Simulation summary

According to rev-vdW-DF2, SnRh3 [I4/mmm, #139] has a N(E) within ~0.2 eV of E_F of 1.305 states/eV per atom and an average Fermi velocity of 2.064 10⁵ m/s.
According to LAK, Zn2PdTi [F-43m, #216] has a N(E) within ~0.2 eV of E_F of 0.479 states/eV per atom and an average Fermi velocity of 3.360 10⁵ m/s.